Computed values

- bixbyite (Ia-3) In2O3 with a hydroxylated (111) face carrying bridging OH at an areal density of 3.4 nm⁻², surface In atom (bonded to 5 O, and to O of the adsorbate; 1.3 Å below the adsorbate-free surface's top heavy atom) beside reacted acetylacetone (enol) (split into C5H7O2 (on In) and H (on O)), adsorbed at a surface density of 0.56 × 10¹⁴ per cm²: HSE06 ΔSCF on r2SCAN+rVV10 geometries (remark: other products may be lower) In 3d5/2 BE shift from the substrate signal 0.51 eV